Calculations on an O atom (bonded to 2 In and 1 Ga at 1.83 to 2.28 Å) in amorphous multicomponent oxide with In, Ga and Zn cations in a mole ratio of 3:1:2 (pristine, quenched model 7) with r2SCAN meta-GGA (remark: such values missed their lab check; a learned potential made the glass) yield a C_Q (e²qQ/h) of ¹⁷O of 4.79 MHz and a η_Q of 0.63.

With rev-vdW-DF2, we obtain for the reaction Cu(hfac)(vtms)* + O* → Cu(CF3C(O)CC(CF3)O)(vtms)* + OH* on Cu(111) (hfac: hexafluoroacetylacetonate, vtms: vinyltrimethylsilane, SiC5H12) (remark: this method missed its lab check) an activation energy relative to the separately adsorbed reactants of 1.38 eV.

With ωB97M-V/SMD//B3LYP-D4, we obtain for the intermediate in the aqueous cleavage of the Si-O bond of Si(OH)2F-OSi(OH)3 (a cluster model of SiO2) by water (helped by HF) (3 further explicit waters, etchant at 1 mol/L, associative path; at this point: adduct) a WBI of the Si–O bond to the leaving group of 0.68, an intrinsic atomic orbital (IAO) charge on the Si center of 1.95 e and a q_IAO(leaving O) of -1.03 e.

With B2GP-PLYP-D3(BJ)//ωB97X-D3(BJ), we obtain for gaseous Co(NMe2) (name: (dimethylamido)cobalt) (remark: not checked against measurements; a ground state's spin is unsure; not a one-electron transition, so may not be a spectrum's first strong band) an IE_v of 6.21 eV.

Calculations on t-ZrO₂:Dy (P42/nmc) with 18.8% Dy on the cation sublattice and 4.69% charge-compensating V_O on the O sublattice (fully relaxed Zr₂₆Dy₆O₆₁ supercell, one special quasi-random structure) with r²SCAN+rVV10 (remark: not checked against measurements; nearer to cubic than to tetragonal) yield an average high-frequency dielectric constant ε_∞ of 4.89.

Calculations on interstitial Al in Al8Mo3 [C2/m] (cell with β = 101°) with r²SCAN + defect scattering theory (remark: not checked against measurements; only the initial slope, as a whole at.% may add far less; may not be converged with the cell's size; a host atom left its site as it relaxed; another form has nearly the same energy) yield a Tr(Δρ_0)/(3c) (c → 0) of 19000 μΩ cm per at.%, an a-axis residual resistivity per atomic percent in the dilute limit of 13900 μΩ cm per at.%, a b-axis residual resistivity per atomic percent in the dilute limit of 24000 μΩ cm per at.% and a residual resistivity increase per at.% of defects along [001], dilute limit of 18600 μΩ cm per at.%.

With transition-state theory on r²SCAN+rVV10, we obtain for tricarbonyl(trimethylenemethane)ruthenium adsorbed on a full inhibitor layer of (dimethylamino)trimethylsilane (bound by SiMe3(NMe2) + H* → SiC3H9* + C2H7N; 2.7 per nm²), less one molecule per cell, on amorphous MoO₃ with an OH density of 4.1 nm⁻², as a model of native Mo oxide (lateral cell area: 1.46 nm²) (remark: not checked against measurements; a structure isn't fully relaxed; one patch of a glass that a learned potential made; with estimated vibrations) a k_B T² d ln k_des/dT for molecular desorption at 250 °C of 0.79 eV, a log10(A_des / s⁻¹) for molecular desorption at 250 °C of 17.6, a log10 of the molecular desorption rate constant in s⁻¹ at 150 °C of 8.2, a log10 of the molecular desorption rate constant in s⁻¹ at 250 °C of 10.0 and a log10 of the molecular desorption rate constant in s⁻¹ at 350 °C of 11.2.

With PBEsol at r²SCAN's lattice, we obtain for the (Hᵢ + Sn_{Ga}) complex in beta-gallium sesquioxide (charge 0, at a 6-fold site of Ga, Cs symmetry, local vibrational mode: the 3rd highest of 3, a bend or wag of H across its bonds to Ga and Ga) a vibrational frequency in the harmonic approximation of 988 1/cm.